DFT results

* MgO [Fm-3m], interstitial H next to interstitial H, charge +1, spin 1/2, about D2h symmetry, nucleus: Mg with 6 O at 2.06 to 2.14 Å and 1 H at 2.31 Å, 2.14 Å from the atom with the most spin, mean of 4 alike: PBEsol on HSE06 geometries (remark: this charge is never the stable one; the isotropic part lacks core polarization) ²⁵Mg isotropic hyperfine coupling constant 0.83 MHz, anisotropic ²⁵Mg hyperfine coupling constant b (A∥ = a + 2b) -0.15 MHz